When the reaction SiH3CH3(g) → SiH2CH3* + H* (dissociative adsorption) at the two atoms of one dimer (bare Ge and bare Ge) on otherwise H-covered Si(001)-2×1 (2.36 nm² cell) is calculated with transition-state theory on rev-vdW-DF2//r2SCAN+rVV10 (remark: r2SCAN+rVV10 missed its lab check on barriers), the log₁₀ of the rate of crossing the barrier from the gas, per free site, in s⁻¹, at p = 1 Torr and T = 400 °C is -0.1, the log₁₀ of the rate of crossing the barrier from the gas, per free site, in s⁻¹, at p = 1 Torr and T = 600 °C is 0.4, the log₁₀ of the rate of crossing the barrier from the gas, per free site, in s⁻¹, at p = 1 Torr and T = 800 °C is 0.8, the log₁₀ of the rate of crossing the barrier from the gas, per free site, in s⁻¹, at p = 1 Torr and T = 1000 °C is 1.1, the log10(k/s⁻¹) from the adsorbed state at 400 °C is 7.6 and the log10(k/s⁻¹) from the adsorbed state at 600 °C is 8.6.

We ran transition-state theory on ωB97M-V//r2SCAN+rVV10 on the etch step (*Si)2(*SiH)SiF + HCl(g) → (*Si)2SiClF + *SiH2 (HCl breaking the Si-Si dimer bond) on mono-H-terminated Si(100)-(2×1) (one H bonded to each dimer atom) (1.18 nm² cell) (remark: r2SCAN+rVV10 missed its lab check on barriers) and found that its log10 of the rate per vacant site in s⁻¹ for barrier crossing from the gas phase, 1 Torr and 25 °C is -19.2, its log10 of the rate per vacant site in s⁻¹ for barrier crossing from the gas phase, 1 Torr and 250 °C is -9.6, its log10 of the rate per vacant site in s⁻¹ for barrier crossing from the gas phase, 1 Torr and 600 °C is -4.4, its log10(k/s⁻¹) from the adsorbed state at 25 °C is -13.4 and its log10(k/s⁻¹) from the adsorbed state at 250 °C is -2.5.

We ran transition-state theory on HSE06-D3(BJ)//r2SCAN+rVV10 with a ωB97M-V cluster correction on the etch step (*O)2SiF2 + SF4(g) → (*O)SiF3 + *OSF3 (SF4 breaking the Si-O back bond) on α-quartz SiO₂(0001) slab at a geminal hydroxyl coverage of 9.7 OH/nm² (1.44 nm² cell) (remark: r2SCAN+rVV10 missed its lab check on barriers) and found that its base-10 logarithm of the reaction rate in s⁻¹ per unoccupied site, starting from the gaseous reactant at 1 Torr and 25 °C is -34.6, its base-10 logarithm of the reaction rate in s⁻¹ per unoccupied site, starting from the gaseous reactant at 1 Torr and 250 °C is -19.8, its base-10 logarithm of the reaction rate in s⁻¹ per unoccupied site, starting from the gaseous reactant at 1 Torr and 600 °C is -11.8, its log10(k/s⁻¹) for barrier crossing from the adsorbed state at 25 °C is -30.7, its log10(k/s⁻¹) for barrier crossing from the adsorbed state at 250 °C is -12.9 and its log10(k/s⁻¹) for barrier crossing from the adsorbed state at 600 °C is -3.4.